First-principles data

Compound & Case & Functional & Remark & Energy of removal at the most favourable site found, using surface ligands where any are needed [eV] \\
\hline
hydroxylated cubic bixbyite Y2O3(111) (initial bridging OH density 3.1 nm⁻²) at an adsorbed HCl coverage of 3.1 nm⁻² & removal of one surface atom as YCl3(g), in-plane supercell area: 1.94 nm2 & r2SCAN+rVV10 & not checked against measurements; a rebuilt layer, which a real surface needn't reach; an upper bound & 8.36 \\
diamond(100)-(2×1), with one H on each dimer atom, after replacing 1.0 H per nm² by Cl & removal of one surface atom as CCl(g), 1.01 nm² cell & HSE06//r2SCAN+rVV10 & not checked against measurements; an upper bound & 9.50 \\
H-terminated Ge(111) (one H per top Ge atom) with 4.8 H per nm² replaced by Cl & removal of one surface atom as GeCl2(g), in-plane supercell area: 1.25 nm2 & HSE06//r2SCAN+rVV10 & not checked against measurements; an upper bound & 3.71 \\
F adsorbed on clean W(100), coverage 7.5 nm⁻² & removal of one surface atom as WF6(g), in-plane supercell area: 0.80 nm2 & rev-vdW-DF2//r2SCAN+rVV10 & not checked against measurements; an upper bound; r2SCAN+rVV10's magnetism here may be an artefact & 8.31 \\
AlN(0001) with 75% of the surface Al atoms terminated by OH and 25% by H2O, after adsorption of 4.0 HF/nm² & removal of one surface atom as NH3(g), in-plane supercell area: 1.00 nm2 & RPBE//r2SCAN+rVV10 & not checked against measurements; a rebuilt layer, which a real surface needn't reach; an upper bound; the polar slab has an unscreened field; the starting surface has a lower form & 1.35 \\
Si(111) slab with F surface coverage of 2.6 atoms per square nanometre, built from the bare (2×2) surface with adatoms and rest atoms & removal of one surface atom as SiF(g), in-plane supercell area: 1.53 nm2 & RPBE//r2SCAN+rVV10 & not checked against measurements; a rebuilt layer, which a real surface needn't reach; an upper bound & 4.30 \\
Br adsorbed on clean Ru(10-10), coverage 6.5 nm⁻² & removal of one surface atom as RuBr3(g), in-plane supercell area: 0.92 nm2 & r2SCAN+rVV10 & not checked against measurements; an upper bound; its electronic state is in doubt; r2SCAN+rVV10's magnetism here may be an artefact & 8.62 \\
S-adsorbed NiSi(010) (3.5 atoms/nm² on the bare surface, Pnma setting with b shortest) & removal of one surface atom as SiS(g), in-plane supercell area: 1.13 nm2 & r2SCAN+rVV10 & not checked against measurements; a rebuilt layer, which a real surface needn't reach; an upper bound; the starting surface has a lower form & 5.17 \\
4H-SiC(000-1):H (one H per top C atom) following adsorption of 6.1 O per square nanometre & removal of one surface atom as CO2(g), in-plane supercell area: 0.98 nm2 & rev-vdW-DF2//r2SCAN+rVV10 & not checked against measurements; a rebuilt layer, which a real surface needn't reach; an upper bound; on the hexagonally stacked one of this polytype's two terraces; this coverage is unstable against its neighbours, or a lower structure was missed & -0.29 \\
originally adsorbate-free β-Si3N4(10-10) following uptake of 4.5 H atoms nm⁻² & removal of one surface atom as NH3(g), in-plane supercell area: 1.32 nm2 & rev-vdW-DF2//r2SCAN+rVV10 & not checked against measurements; a rebuilt layer, which a real surface needn't reach; an upper bound & 4.85 \\
(111) surface of cubic bixbyite In2O3, initially clean, following adsorption of 5.1 HBr nm⁻² & removal of one surface atom as H2O(g), in-plane supercell area: 1.78 nm2 & RPBE//r2SCAN+rVV10 & not checked against measurements; a rebuilt layer, which a real surface needn't reach; an upper bound & 0.55 \\
initially bare GaN(10-10), after adsorbing 8.1 Cl per nm² & removal of one surface atom as GaCl3(g), 0.99 nm² cell & RPBE//r2SCAN+rVV10 & not checked against measurements; a rebuilt layer, which a real surface needn't reach; an upper bound & 1.19 \\
GaAs (110) surface, bare before adsorption, with 3.0 × 10¹⁴ F atoms/cm² adsorbed & removal of one surface atom as GaF3(g), in-plane supercell area: 1.35 nm2 & rev-vdW-DF2//r2SCAN+rVV10 & not checked against measurements; a rebuilt layer, which a real surface needn't reach; an upper bound & 4.28 \\
fluorinated anatase TiO2(001), with 4.7 terminal F per nm², after replacing 3.1 O per nm² by 2 F each & removal of one surface atom as TiF4(g), 1.28 nm² cell & RPBE//r2SCAN+rVV10 & not checked against measurements; a rebuilt layer, which a real surface needn't reach; an upper bound & 0.90 \\
pristine InP(110) after adsorption of 8.2 HCl/nm² & removal of one surface atom as PCl3(g), in-plane supercell area: 1.47 nm2 & RPBE//r2SCAN+rVV10 & not checked against measurements; a rebuilt layer, which a real surface needn't reach; an upper bound & 2.83 \\
Br adsorbed on clean Nb(110), coverage 9.8 nm⁻² & removal of one surface atom as NbBr5(g), in-plane supercell area: 0.92 nm2 & rev-vdW-DF2//r2SCAN+rVV10 & not checked against measurements; an upper bound & 6.16 \\